crystal; symmetry; functional; result
Au2Cl3; R-3c, no. 167; LDA; average DOS within approximately ±0.2 eV of the Fermi level 0.858 states/eV per atom
BaCaZr2O6; P4/mmm; SCAN; me* 0.52 m_e